compound	symmetry	system	theory	result
Ca₄NiCo₃	Pmm2	-	DFT-PBEsol	density of states within about 0.4 eV of the Fermi level 1.014 states/eV per atom; spin polarisation near the Fermi level -41.26 %; largest spin moment on one atom 0.936 μB
Sc₄InGaS₂	P-6m2	1:1 superlattice	DFT-r2SCAN	formation energy -1.34 eV per atom
SrCaMg₂Cu₄	P4/mmm	1:1 superlattice	PET-OMat-S (machine-learned potential)	bulk modulus 46 GPa
FeCoPt₆	R-3m	2:2 superlattice	DFT-PBEsol	formation energy -0.11 eV per atom
GdInAl₂	P4/mmm	-	DFT (LDA)	magnetic moment 1.72 μB per atom
Sr₄CdInSi₂	Pmm2	1:1 superlattice	DFT-r2SCAN	density of states within about 0.4 eV of the Fermi level 0.541 states/eV per atom
NbMoS₄	R3m	2:2 superlattice	rev-vdW-DF2	density of states within about 0.4 eV of the Fermi level 0.370 states/eV per atom
TiZnGa	P6₃/mmc	-	PBEsol+DMFT	largest lasting moment of a d shell in the paramagnet 0.148 μB; largest instantaneous moment of a d shell 1.697 μB; mass enhancement of the quasiparticles 1.202